Simulation summary

| Crystal | Symmetry | Case | Functional | Result |
|---|---|---|---|---|
| ordered Hf0.75Zr0.25O2 | No. 38 | +0.75% biaxial strain in the (001) plane | DFT-PBE | longest distance from O to its first shell of neighbours 2.086 Å; strain normal to the (001) plane -0.292 % |
| MgSc2GeO6 | P21/c | at 10 GPa | DFT-r2SCAN | longest distance from O to its first shell of neighbours 2.303 Å; change in volume -4.765 % |
| M'-YTaO4 | P2/c | +0.8% uniaxial strain along [100] | DFT-PBE | longest distance from O to its first shell of neighbours 2.003 Å; mean transverse strain -0.270 % |
| ordered Hf0.5Zr0.5O2 | No. 7 | at 8 GPa | DFT-r2SCAN | longest distance from O to its first shell of neighbours 2.211 Å; change in volume -4.705 % |
| HfVTi2O8 | No. 65 | +0.8% uniaxial strain along [100] | DFT-PBEsol | longest distance from O to its first shell of neighbours 2.065 Å; mean transverse strain -0.117 % |
| Mg2ZnO3 | No. 47 | at 1.5 GPa | DFT-PBEsol | longest distance from O to its first shell of neighbours 2.128 Å; change in volume -0.861 % |
| TaNbO5 | P2/m | +1.5% biaxial strain in the (001) plane | DFT-PBE | longest distance from O to its first shell of neighbours 1.944 Å; strain normal to the (001) plane -0.590 % |
| SnGeO4 | Cmmm | +2% biaxial strain in the (001) plane | DFT-PBE | longest distance from O to its first shell of neighbours 2.159 Å; strain normal to the (001) plane -1.246 % |